Calculated properties

Q: What does PBEsol give for Cl diffusion along the Σ5 (210)[001] symmetric tilt grain boundary in fcc Rh (remark: the same calculation in r2SCAN missed its lab check)?
A: The solute segregation energy from the preferred site in bulk rhodium (negative for binding) is -1.58 eV.